Computed values

## monoclinic In2Ga4TeS3Se2 (space group Cm), +3% shear, axes [010] and [001]
HSE06+D3 results
calculated band gap: 1.97 eV

## tetragonal Hf2ZrSiO8 (space group P-42m), at the lattice parameters of Hf2ZrTiO8
r2SCAN meta-GGA results
mean electron mass: 2.31 electron masses

## CsNO2 (space group P3121)
GGA-PBEsol results
bulk modulus: 17 GPa

## rhombohedral Sr8Ir4CoPt3 (space group R3m)
PBEsol+SOC results
net moment: 0.12 μB per atom

## MnAu9Cu2 (space group P4/mmm), at 15 GPa
PET-OMat-S (machine-learned potential) results
volume: 15.3 Å³ per atom

## alpha-N (space group Pa-3), -3.6% uniaxial strain along [110]
HSE06+D3(BJ) results
remark: doubtful
hole mass (harmonic mean over directions): 7.485 m_e

## MoN (space group Pnma), -2.4% uniaxial strain along [001]
LAK results
density of states within about 0.2 eV of the Fermi level: 0.359 states/eV per atom

## InGaMgO4 (space group R3m), -0.8% biaxial strain in the (0001) plane
PBEsol0 results
calculated band gap: 4.40 eV

## monoclinic CH7N7O4 (space group Pc), (001) plane strained biaxially by +1.2%
HSE06+D3(BJ) results
remark: doubtful
mean electron mass: 6.45 electron masses

## monoclinic C7H4Cl2O (space group P21), under an applied pressure of 4 GPa
DSH results
calculated smallest direct gap: 4.779 eV

## monoclinic AlInCl6 (space group C2/c)
rev-vdW-DF2 results
density: 3.018 g/cm³
mean distance to the nearest neighbour: 2.411 Å
lattice constant a: 11.96 Å
lattice constant b: 10.82 Å
lattice constant c: 6.116 Å
β of the conventional cell: 99.70 °

## rhombohedral Ca4Ni4Si3Ge (space group R3)
GGA-PBEsol results
volume: 18.9 Å³ per atom